Calculated properties

Q: What does r²SCAN give for Rb3LaF6 (C2/m)?
A: The ΔE_hull is 55 meV per atom, the E_coh is 4.64 eV per atom and the crystal density is 3.72 g/cm3.